Calculated properties

[DFT (PBEsol)] ZrO2:Cr (Pca2₁, 18.8% cation-site substitution, 4.69% of O sites vacant for charge balance), relaxed lattice parameters and positions (zero stress), one Zr26Cr6O61 SQS, no configurational averaging (remark: not checked against measurements): B_H = 153 GPa, shear modulus (Voigt–Reuss–Hill average) = 72 GPa
[HSE06 hybrid DFT] beta-Ga2O3 in C2/m, Li on Ga's site next to Li on Ga's site, in its lowest form at each charge (remark: the pair may not be bound; its two charges lie on unlike sites or axes; not checked against measurements): trap level E_t − E_v (1−/3−) = 2.18 eV, pressure dependence of the (-1/-3) level above E_V, d(E_T − E_V)/dP = -2 meV/GPa, pressure coefficient of the energy separation from the (-1/-3) level up to the CBM = 49 meV/GPa
[ωB97M-V//ωB97X-D3(BJ)] the gas-phase dissociative electron attachment e⁻ + RuO2F → RuO2⁻ + F (remark: not checked against measurements): thermochemical reaction threshold ΔE(0 K) = 1.60 eV
[r2SCAN meta-GGA] zircon-type HfSiO4, As interstitial migration, path: the lowest for long-range travel along one line, charge -1 (remark: a rival form or path lies close; not checked against measurements): lowest principal value of the elastic dipole difference, saddle point minus orientation-averaged ground state (positive = expansive) = -12.6 eV, middle principal value of the elastic dipole difference between the transition state and the orientational average of the ground state, positive for expansion = -3.3 eV, largest principal value of the saddle-point elastic dipole tensor relative to the orientationally averaged ground-state dipole tensor (positive for lattice expansion) = 12.1 eV
[harmonic transition-state theory on RPBE//rev-vdW-DF2] step in which adsorbed CH3C(CH2)O and adsorbed O react to give adsorbed CH2C(CH2)O and adsorbed OH on Ru(10-15) (remark: the barrier may be too low, as DFT didn't follow the whole path): log10 of the forward rate constant in site⁻¹ s⁻¹ at 200 °C and unit coverages = -2.8, log10 of the forward rate constant in site⁻¹ s⁻¹ at 300 °C and unit coverages = -0.2, log10 of the forward rate constant in site⁻¹ s⁻¹ at 400 °C and unit coverages = 1.7, log10(k_rev/s⁻¹) at 300 °C, per site at unit coverages = 2.6
[one-shot HSE06 on r2SCAN+rVV10 orbitals and geometries] freestanding (101)-oriented rutile SnO2 (P42/mnm) film 6 cation layers thick, 27 Å² surface cell, 3 HF added to each of the top and bottom faces (remark: this method missed its lab check; some molecules are loosely bound and turn easily; sensitive to the arrangement of H; the k-mesh can miss a band edge): average bulk-referenced IP of the two surfaces = 9.72 eV
[ωB97M-V//ωB97X-D3(BJ)] the gas-phase dissociation Ni(NH2)2⁻ → Ni(NH2) + NH2⁻ (remark: not checked against measurements; a structure keeps a stray imaginary mode): ΔE of dissociation at 0 K = 3.85 eV
[r2SCAN+rVV10] m-ZrO2 (110) slab in vacuum (P21/c, 8 cation layers), surface oxygen replaced by chlorine (2 Cl per O), 1 O exchanged per side per 39 Å² (remark: not checked against measurements): mean cation–chlorine bond length for 1-fold coordinated surface chlorine = 2.38 angstrom, average net Bader charge of Cl with 1 cation neighbor at the surface = -0.65 e, avg. bond length of surface Cl (CN = 2) = 2.63 angstrom, average q_Bader of surface Cl bound to 2 cations = -0.69 e, avg. bond length of surface O (CN = 3) = 2.10 angstrom, average q_Bader of surface O bound to 3 cations = -1.29 e